antifluorite Li2Te / DFT-PBE / hole effective mass (harmonic mean over directions) 0.469 m_e / GH 18.59 GPa / Young's modulus (Voigt–Reuss–Hill average) 45.03 GPa / elastic modulus C11 46.82 GPa / elastic modulus C12 15.57 GPa
InBr (Cmcm, no. 63), lattice parameters set to InI values / DFT-PBEsol / hole effective mass (harmonic mean over directions) 0.371 m_e
zinc blende CdS / WC / hole effective mass (harmonic mean over directions) 0.264 m_e [experiment: CdS (wurtzite, P63mc): hole mass = 0.8 m_e]
zinc-blende HfC (F-43m) / DFT (LDA) (remark: doubtful: the gap is so narrow that the bands may be inverted) / hole effective mass (harmonic mean over directions) 1.072 m_e
CdMgSSe (P3m1, no. 156) / DFT-PBEsol / hole effective mass (harmonic mean over directions) 0.482 m_e
B1 SrS, +1% axial strain in the [001] direction / optB86b-vdW / hole effective mass (harmonic mean over directions) 0.523 m_e / strain energy per atom 0.912 meV atom⁻¹ / uniaxial stress σ (positive in tension) 1.133 GPa
ZnO (F-43m), at 5 GPa / DFT-PBEsol / hole effective mass (harmonic mean over directions) 0.367 m_e / GH 34.30 GPa / Young's modulus (Voigt–Reuss–Hill average) 96.39 GPa / elastic modulus C11 189.5 GPa / elastic modulus C12 158.5 GPa [experiment: ZnO (P63mc) at ambient pressure: Young's modulus = 123 GPa; ZnO (wurtzite, P63mc) at ambient pressure: hole mass = 0.59 m_e (single value), shear modulus = 46 GPa (single crystal, average computed from measured stiffnesses)]
InAlN2 (R3m), -3% biaxial strain in the (0001) plane / r2SCAN+rVV10 / hole effective mass (harmonic mean over directions) 0.421 m_e
ordered Mg0.5Zn0.5Se (R-3m, no. 166) / GLLB-SC (remark: doubtful) / hole effective mass (harmonic mean over directions) 0.595 m_e
CaCN2 (R-3m), +1.6% biaxial strain in the (0001) plane, other dimensions held / GLLB-SC / hole effective mass (harmonic mean over directions) 1.154 m_e
In2AlN3 (P-3m1, no. 164), +2.4% axial strain in the [0001] direction / DFT-PBE / hole effective mass (harmonic mean over directions) 0.669 m_e / strain energy per atom 7.215 meV atom⁻¹ / uniaxial stress σ (positive in tension) 8.644 GPa
zinc blende BN, (111) in-plane biaxial strain of +2%, no out-of-plane cell relaxation / non-SCC DFTB (tight binding) / hole effective mass (harmonic mean over directions) 0.634 m_e / strain energy per atom 10.81 meV atom⁻¹ / average in-plane normal stress (+ tensile, − compressive) 12.88 GPa
spinel CdIn2S4 / MS2 / hole effective mass (harmonic mean over directions) 0.970 m_e [experiment: hole mass = 0.3 m_e]
fluorite CaF2, under 4 GPa / PBE+D3(BJ) / hole effective mass (harmonic mean over directions) 1.891 m_e
3C-SiC, (110) plane strained biaxially by +2% / DFT-PBE / hole effective mass (harmonic mean over directions) 0.489 m_e / strain energy per atom 12.96 meV atom⁻¹ / average in-plane normal stress (+ tensile, − compressive) 10.20 GPa [experiment: unstrained SiC (3C, F-43m): hole mass = 0.45 m_e]
rock salt AgCl / DFT (LDA) / hole effective mass (harmonic mean over directions) 0.579 m_e
wurtzite AlN / LDA (VWN) / hole effective mass (harmonic mean over directions) 0.669 m_e
CaZn2P2 (P-3m1) / DFT-PBEsol / hole effective mass (harmonic mean over directions) 0.216 m_e
rock salt CaO (Fm-3m, no. 225), under 16 GPa / DFT-r2SCAN / hole effective mass (harmonic mean over directions) 0.833 m_e
ordered Ga0.5Al0.5N (R3m, no. 160), (0001) in-plane biaxial strain of +1.6%, no out-of-plane cell relaxation / DFT-PBEsol / hole effective mass (harmonic mean over directions) 0.466 m_e / strain energy per atom 8.073 meV atom⁻¹ / average in-plane normal stress (+ tensile, − compressive) 7.487 GPa
Al3PAs2 (P3m1, no. 156) / DFT-r2SCAN / hole effective mass (harmonic mean over directions) 0.304 m_e
BaCu2Se2 (I4/mmm) / r2SCAN+SOC / hole effective mass (harmonic mean over directions) 0.353 m_e
layered LiRhO2 (R-3m) / DFT-PBEsol (remark: doubtful) / hole effective mass (harmonic mean over directions) 3.671 m_e
zinc-blende ZnS (F-43m), +1.6% biaxial strain in the (001) plane / DFT-PBEsol / hole effective mass (harmonic mean over directions) 0.350 m_e / GH 34.43 GPa / Young's modulus (Voigt–Reuss–Hill average) 89.69 GPa / strain energy per atom 2.226 meV atom⁻¹ / νH 0.303 [experiment: unstrained ZnS (F-43m): Young's modulus = 74.5 GPa (Cleartran grade), Poisson's ratio = 0.28 (Cleartran grade); unstrained ZnS (cubic, F-43m): shear modulus = 33 GPa (polycrystal, 293 K); unstrained ZnS (zincblende, F-43m): hole mass = 0.59 m_e (300 K)]